## amorphous In-Ga oxide (In:Ga = 2:1), O atom (neighbours Ga at 2.02 Å (which has 5 O), Ga at 2.02 Å (5 O), In at 2.11 Å (5 O), In at 2.36 Å (6 O); 3.03 Å from the defect) at an O vacancy (charge 0; the missing O was bonded to 2 In and 2 Ga; nearest metals In at 1.8 Å, Ga at 1.8 Å, In at 2.1 Å, Ga at 2.3 Å and Ga at 3.7 Å)
r2SCAN with a full core hole results
remark: such values missed their lab check; a learned potential made the glass
O K-edge XANES onset shift (same atom, with defect minus without): 0.01 eV
O K-edge absorption centroid shift relative to the same atom without the defect: 0.20 eV

## amorphous 1:1:2 indium-gallium-zinc oxide, O atom (neighbours Ga at 1.91 Å (which has 4 O), Zn at 1.94 Å (4 O), Zn at 1.99 Å (3 O), Zn at 2.13 Å (4 O); 2.28 Å from the defect) at an O vacancy (charge +2; the missing O was bonded to 1 Ga and 3 Zn; nearest metals Zn at 2.2 Å, Zn at 2.3 Å, Zn at 2.3 Å, Ga at 2.7 Å and Zn at 3.2 Å)
r2SCAN with half a core hole results
remark: such values missed their lab check; a learned potential made the glass
O K-edge XANES onset shift (same atom, with defect minus without): -0.26 eV
O K-edge absorption centroid shift relative to the same atom without the defect: -0.35 eV

## amorphous In-Ga-O with In:Ga = 1:5, O atom (of a hydroxyl; neighbours Ga at 1.87 Å (which has 4 O), Ga at 2.06 Å (5 O); H at 0.972 Å; 0.97 Å from the defect) at interstitial H (charge +1; as a hydroxyl; nearest metals Ga at 2.4 Å, Ga at 2.5 Å, Ga at 2.6 Å, Ga at 2.8 Å and Ga at 3.1 Å)
r2SCAN with a full core hole results
remark: such values missed their lab check; a learned potential made the glass; includes a lasting rearrangement of the glass
O K-edge XANES onset shift (same atom, with defect minus without): 1.79 eV
O K-edge absorption centroid shift relative to the same atom without the defect: 0.88 eV

## amorphous Ga-Zn-O with Ga:Zn = 1:1, O atom (of those within 4 Å) whose 1s level changes most at an O vacancy (charge +2)
r2SCAN with half a core hole results
remark: such values missed their lab check; a learned potential made the glass; most sites include a lasting rearrangement of the glass
site-averaged O K-edge onset shift ΔE_onset (36 sites, relative to the same atom in the defect-free cell): -0.03 eV
shift in the O K-edge onset energy relative to the same atom in the defect-free structure, lowest value among 36 sites: -0.99 eV
ΔE_onset (O K-edge XAS, same atom with defect minus without, max over 36 sites): 1.16 eV
standard deviation (1σ) of the O K-edge absorption onset shift over 36 sites: 0.47 eV
O K-edge XAS onset shift vs. the same atom without the defect (mean of the 12 sites with 2 Ga and 1 Zn nearest neighbors): -0.08 eV
O K-edge XAS onset shift vs. the same atom without the defect (mean of the 3 sites with 2 Ga and 2 Zn nearest neighbors): 0.26 eV

## amorphous In-Ga-Zn oxide (In:Ga:Zn = 3:2:1), O atom (of a hydroxyl; neighbours Ga at 1.90 Å (which has 4 O), Zn at 2.00 Å (5 O); H at 1.000 Å; 1.0 Å from the defect) at interstitial H (charge +1; as a hydroxyl; nearest metals Ga at 2.2 Å, Ga at 2.4 Å, Zn at 2.5 Å, In at 3.0 Å and In at 3.0 Å)
r2SCAN with half a core hole results
remark: such values missed their lab check; a learned potential made the glass
O K-edge XANES onset shift (same atom, with defect minus without): 1.97 eV
O K-edge absorption centroid shift relative to the same atom without the defect: 1.58 eV

## amorphous InGaZnO4 (cooled at 270 K/ps), O atom (neighbours Ga at 1.85 Å (which has 4 O), Ga at 1.85 Å (4 O), In at 2.26 Å (5 O); 2.37 Å from the defect) at an O vacancy (charge +2; the missing O was bonded to 2 Ga and 1 Zn; nearest metals Ga at 2.1 Å, Ga at 2.7 Å, Zn at 2.7 Å, Ga at 3.4 Å and Zn at 3.9 Å)
LAK with a full core hole on r2SCAN geometries results
remark: such values missed their lab check; a learned potential made the glass
O K-edge XANES onset shift (same atom, with defect minus without): 0.12 eV
O K-edge absorption centroid shift relative to the same atom without the defect: 0.14 eV

## amorphous 5:1:3 indium-gallium-zinc oxide, O atom (of a hydroxyl; neighbours Zn at 2.20 Å (which has 5 O), In at 2.25 Å (6 O), In at 2.32 Å (5 O), In at 2.46 Å (6 O); H at 0.975 Å; 0.98 Å from the defect) at interstitial H (charge +1; as a hydroxyl; nearest metals Zn at 2.6 Å, In at 2.6 Å, In at 2.7 Å, In at 2.7 Å and In at 2.8 Å)
r2SCAN with half a core hole results
remark: such values missed their lab check; a learned potential made the glass
O K-edge XANES onset shift (same atom, with defect minus without): 2.30 eV
O K-edge absorption centroid shift relative to the same atom without the defect: 1.47 eV

## amorphous 5:1:6 indium-gallium-zinc oxide, O atom (neighbours Zn at 1.94 Å (which has 4 O), Zn at 1.94 Å (4 O), In at 2.14 Å (6 O); 3.61 Å from the defect) at an O vacancy (charge 0; the missing O was bonded to 1 In and 3 Zn; nearest metals In at 1.8 Å, Zn at 1.9 Å, Zn at 2.1 Å, Zn at 2.7 Å and Zn at 3.7 Å)
r2SCAN with half a core hole results
remark: such values missed their lab check; a learned potential made the glass
O K-edge XANES onset shift (same atom, with defect minus without): -0.07 eV
O K-edge absorption centroid shift relative to the same atom without the defect: 0.35 eV

## amorphous 3:1:1 indium-gallium-zinc oxide, O atom (of those within 4 Å) whose 1s level changes most at an O vacancy (charge 0)
LAK with a full core hole on r2SCAN geometries results
remark: such values missed their lab check; a learned potential made the glass; some sites may ionize in a larger cell; some sites aren't minima in HSE06; some sites include a lasting rearrangement of the glass
shift of the O K-edge absorption onset relative to the same atom without the defect, mean over the 6 sites bonded to 3 In: -0.50 eV
O K-edge XAS onset shift vs. the same atom without the defect (mean of the 4 sites with 3 In and 1 Ga nearest neighbors): -0.32 eV
edge-onset shift of the O K-edge X-ray absorption, same atom with versus without the defect, mean over 3 sites bonded to 1 In, 1 Ga and 2 Zn: -0.39 eV
shift of the intensity-weighted mean energy of the oxygen K-edge absorption from the same atom's defect-free value, averaged across 31 sites: -0.07 eV
defect-induced shift of the O K-edge XAS centroid for the same atom (lowest of 31 sites): -0.67 eV
highest value over 31 sites of the oxygen K-edge X-ray absorption centroid shift, referenced to the same atom without the defect: 0.30 eV

## amorphous In-Ga-Zn oxide (In:Ga:Zn = 2:3:1), O atom (of a hydroxyl; neighbours Ga at 2.02 Å (which has 5 O), Ga at 2.06 Å (5 O), Zn at 2.06 Å (5 O); H at 0.985 Å; 0.98 Å from the defect) at interstitial H (charge +1; as a hydroxyl; nearest metals Ga at 2.6 Å, Zn at 2.6 Å, Ga at 2.6 Å, Ga at 2.9 Å and Ga at 3.3 Å)
r2SCAN with half a core hole results
remark: such values missed their lab check; a learned potential made the glass
O K-edge XANES onset shift (same atom, with defect minus without): 1.49 eV
O K-edge absorption centroid shift relative to the same atom without the defect: 1.29 eV

## amorphous In₂O₃, O atom (of a hydroxyl; neighbours In at 2.12 Å (which has 5 O), In at 2.19 Å (6 O); H at 0.988 Å; 0.99 Å from the defect) at interstitial H (charge +1; as a hydroxyl; nearest metals In at 2.5 Å, In at 2.6 Å, In at 2.7 Å, In at 2.8 Å and In at 3.0 Å)
r2SCAN with half a core hole results
remark: such values missed their lab check; a learned potential made the glass
O K-edge XANES onset shift (same atom, with defect minus without): 2.52 eV
O K-edge absorption centroid shift relative to the same atom without the defect: 1.61 eV

## amorphous In-Ga-O with In:Ga = 1:1, O atom (of a hydroxyl; neighbours Ga at 1.95 Å (which has 5 O), In at 2.16 Å (5 O); H at 0.975 Å; 0.98 Å from the defect) at interstitial H (charge +1; as a hydroxyl; nearest metals Ga at 2.4 Å, Ga at 2.4 Å, In at 2.8 Å, In at 2.9 Å and Ga at 3.0 Å)
r2SCAN with half a core hole results
remark: such values missed their lab check; a learned potential made the glass; includes a lasting rearrangement of the glass
O K-edge XANES onset shift (same atom, with defect minus without): 1.51 eV
O K-edge absorption centroid shift relative to the same atom without the defect: 1.32 eV

## amorphous In-Zn-O with In:Zn = 5:1, O atom (neighbours Zn at 2.00 Å (which has 4 O), In at 2.06 Å (4 O), In at 2.18 Å (6 O), In at 2.33 Å (6 O); 3.22 Å from the defect) at an O vacancy (charge 0; the missing O was bonded to 3 In and 1 Zn; nearest metals In at 1.8 Å, Zn at 2.4 Å, In at 2.6 Å, In at 2.7 Å and In at 3.0 Å)
r2SCAN with half a core hole results
remark: such values missed their lab check; a learned potential made the glass; it may ionize in a larger cell
O K-edge XANES onset shift (same atom, with defect minus without): -0.28 eV
O K-edge absorption centroid shift relative to the same atom without the defect: 0.28 eV

## amorphous In-Zn-O with In:Zn = 1:2, O atom (neighbours Zn at 1.92 Å (which has 3 O), Zn at 1.93 Å (4 O), Zn at 1.97 Å (4 O), Zn at 2.13 Å (5 O); 3.31 Å from the defect) at an O vacancy (charge +2; the missing O was bonded to 1 In and 3 Zn; nearest metals Zn at 2.3 Å, In at 2.4 Å, Zn at 2.8 Å, Zn at 2.9 Å and Zn at 3.0 Å)
r2SCAN with half a core hole results
remark: such values missed their lab check; a learned potential made the glass
O K-edge XANES onset shift (same atom, with defect minus without): -0.77 eV
O K-edge absorption centroid shift relative to the same atom without the defect: -0.25 eV

## amorphous In-Zn-O with In:Zn = 2:1, O atom (of those within 4 Å) whose 1s level changes most at an O vacancy (charge +2)
LAK with a full core hole on r2SCAN geometries results
remark: such values missed their lab check; a learned potential made the glass; some sites aren't minima in HSE06; some sites include a lasting rearrangement of the glass
shift of the O K-edge absorption onset relative to the same atom without the defect, mean over the 4 sites bonded to 3 In: -0.36 eV
O K-edge XAS onset shift vs. the same atom without the defect (mean of the 9 sites with 3 In and 1 Zn nearest neighbors): -0.18 eV
shift of the O K-edge absorption onset relative to the same atom without the defect, mean over the 12 sites bonded to 4 In: -0.36 eV
shift of the intensity-weighted mean energy of the oxygen K-edge absorption from the same atom's defect-free value, averaged across 35 sites: -0.16 eV
defect-induced shift of the O K-edge XAS centroid for the same atom (lowest of 35 sites): -0.75 eV
highest value over 35 sites of the oxygen K-edge X-ray absorption centroid shift, referenced to the same atom without the defect: 0.41 eV

## amorphous In-Ga-O with In:Ga = 1:2, O atom (neighbours Ga at 1.82 Å (which has 4 O), Ga at 1.84 Å (4 O); 3.78 Å from the defect) at an O vacancy (charge 0; the missing O was bonded to 2 In and 1 Ga; nearest metals In at 1.6 Å, Ga at 1.8 Å, In at 2.7 Å, Ga at 3.0 Å and Ga at 3.3 Å)
r2SCAN with a full core hole results
remark: such values missed their lab check; a learned potential made the glass
O K-edge XANES onset shift (same atom, with defect minus without): -0.31 eV
O K-edge absorption centroid shift relative to the same atom without the defect: -0.19 eV

## amorphous Ga-Zn-O with Ga:Zn = 1:5, O atom (neighbours Ga at 1.84 Å (which has 4 O), Zn at 1.91 Å (3 O), Zn at 1.99 Å (4 O); 3.03 Å from the defect) at an O vacancy (charge +2; the missing O was bonded to 1 Ga and 3 Zn; nearest metals Zn at 2.3 Å, Zn at 2.4 Å, Zn at 2.5 Å, Ga at 3.1 Å and Zn at 3.4 Å)
r2SCAN with a full core hole results
remark: such values missed their lab check; a learned potential made the glass; includes a lasting rearrangement of the glass
O K-edge XANES onset shift (same atom, with defect minus without): 0.12 eV
O K-edge absorption centroid shift relative to the same atom without the defect: 0.02 eV

## amorphous 1:4:1 indium-gallium-zinc oxide, O atom (of a hydroxyl; neighbours Zn at 2.01 Å (which has 4 O), Ga at 2.01 Å (5 O); H at 0.966 Å; 0.97 Å from the defect) at interstitial H (charge +1; as a hydroxyl; nearest metals Ga at 2.4 Å, Ga at 2.4 Å, Zn at 2.4 Å, Ga at 2.8 Å and Zn at 3.1 Å)
r2SCAN with a full core hole results
remark: such values missed their lab check; a learned potential made the glass
O K-edge XANES onset shift (same atom, with defect minus without): 2.08 eV
O K-edge absorption centroid shift relative to the same atom without the defect: 0.97 eV

## amorphous In-Zn-O with In:Zn = 1:5, O atom (neighbours Zn at 1.94 Å (which has 4 O), Zn at 1.95 Å (4 O), Zn at 1.97 Å (3 O), Zn at 2.01 Å (3 O); 2.65 Å from the defect) at an O vacancy (charge 0; the missing O was bonded to 4 Zn; nearest metals Zn at 1.5 Å, Zn at 1.8 Å, Zn at 2.0 Å, Zn at 2.4 Å and Zn at 3.2 Å)
r2SCAN with half a core hole results
remark: such values missed their lab check; a learned potential made the glass
O K-edge XANES onset shift (same atom, with defect minus without): -0.34 eV
O K-edge absorption centroid shift relative to the same atom without the defect: -0.23 eV

## amorphous Ga-Zn oxide (Ga:Zn = 2:1), O atom (of a hydroxyl; neighbours Zn at 1.89 Å (which has 4 O), Zn at 1.89 Å (4 O); H at 0.992 Å; 0.99 Å from the defect) at interstitial H (charge +1; as a hydroxyl; nearest metals Zn at 2.3 Å, Ga at 2.4 Å, Zn at 2.5 Å, Ga at 2.7 Å and Ga at 3.2 Å)
LAK with a full core hole on r2SCAN geometries results
remark: such values missed their lab check; a learned potential made the glass; includes a lasting rearrangement of the glass
O K-edge XANES onset shift (same atom, with defect minus without): 0.92 eV
O K-edge absorption centroid shift relative to the same atom without the defect: 0.96 eV

## amorphous In-Ga-Zn oxide (In:Ga:Zn = 3:1:2), O atom (of a hydroxyl; neighbours Zn at 2.11 Å (which has 4 O), In at 2.17 Å (5 O), In at 2.34 Å (6 O); H at 0.980 Å; 0.98 Å from the defect) at interstitial H (charge +1; as a hydroxyl; nearest metals Zn at 2.4 Å, In at 2.5 Å, Zn at 2.7 Å, In at 2.8 Å and Ga at 2.8 Å)
LAK with a full core hole on r2SCAN geometries results
remark: such values missed their lab check; a learned potential made the glass
O K-edge XANES onset shift (same atom, with defect minus without): 2.34 eV
O K-edge absorption centroid shift relative to the same atom without the defect: 0.61 eV